- one Ir atom on free-standing pristine monolayer h-BN: RPBE on r2SCAN+rVV10 geometries (remark: the same calculation in r2SCAN+rVV10 missed its lab check) binding energy (at its deepest site, against the free atom, positive if bound) 0.23 eV, energy relative to the free atom (at the transition state for passing through) 4.77 eV
- K/1H-MoS2 free-standing monolayer with a four-S vacancy cluster made of two adjacent empty columns (one K atom): r2SCAN+rVV10 (remark: this method missed its lab check) binding energy (at its deepest site, against the free atom, positive if bound) 3.28 eV, energy relative to the free atom (at the transition state for passing through) 1.87 eV, energy relative to bulk K (at its deepest site) -2.36 eV, energy relative to bulk K (at the transition state for passing through) 2.79 eV, energy relative to an adatom on the pristine sheet (at its deepest site) -1.34 eV, energy relative to an adatom on the pristine sheet (at the transition state for passing through) 3.81 eV
- Al in Fm-3m, defect pair of titanium and off-center sulfur, each replacing one aluminum atom,, separated by 2.42 Å, their lattice sites by 2.82 Å, 4 host atoms adjacent to both, 5 Al around S, 108-site supercell: PBEsol on rescaled r2SCAN geometries (remark: the same calculation in r2SCAN missed its lab check on indium's pairs in Cu and Ag; takes r2SCAN's k-mesh correction, which is too large for this functional; may include binding to the vacancy beside S; the interaction reaches far, so further shells and periodic images may matter) binding energy (positive if they attract) 0.214 eV
- lone lithium (Li) atom on free-standing pristine monolayer 1H-MoS2, lattice stretched 2% in both in-plane directions: r2SCAN+rVV10 (remark: this method missed its lab check) binding energy (at its deepest site, against the free atom, positive if bound) 2.23 eV, energy relative to bulk Li (at its deepest site) -0.61 eV
- one Sb atom on free-standing monolayer 1T-HfSe2 with two Se vacancies, one in each face and as close as they can be: r2SCAN+rVV10 (remark: this method missed its lab check; may not be converged; the empty opening is metastable) binding energy (at its deepest site, against the free atom, positive if bound) 4.55 eV, energy relative to the free atom (at the transition state for passing through) -2.75 eV, energy relative to bulk Sb (at its deepest site) -1.76 eV, energy relative to bulk Sb (at the transition state for passing through) 0.04 eV, energy relative to an adatom on the pristine sheet (at its deepest site) -4.19 eV, energy relative to an adatom on the pristine sheet (at the transition state for passing through) -2.39 eV
- one Sb atom on free-standing monolayer h-BN with a 21.8° tilt boundary of pentagons and heptagons, with B-B bonds: RPBE on r2SCAN+rVV10 geometries (remark: the same calculation in r2SCAN+rVV10 missed its lab check) binding energy (at its deepest site, against the free atom, positive if bound) 0.08 eV, energy relative to the free atom (at the transition state for passing through) 5.67 eV, energy relative to an adatom on the pristine sheet (at its deepest site) -0.19 eV, energy relative to an adatom on the pristine sheet (at the transition state for passing through) 5.56 eV
- one Ni atom on suspended single-layer h-BN with a 21.8° tilt GB made of 5-7 rings, N-N bonded: r2SCAN+rVV10 (remark: this method missed its lab check) binding energy (at its deepest site, against the free atom, positive if bound) 2.05 eV, energy relative to the free atom (at the transition state for passing through) -0.14 eV, energy relative to bulk Ni (at its deepest site) 2.80 eV, energy relative to bulk Ni (at the transition state for passing through) 4.71 eV, energy relative to an adatom on the pristine sheet (at its deepest site) -1.39 eV, energy relative to an adatom on the pristine sheet (at the transition state for passing through) 0.52 eV
- Cu in Fm-3m, Zr-N pair (Zr on Cu's site and interstitial N), 108-site supercell: r2SCAN meta-GGA (remark: not checked against measurements) binding energy (of the most stable configuration found, positive if they attract) 1.145 eV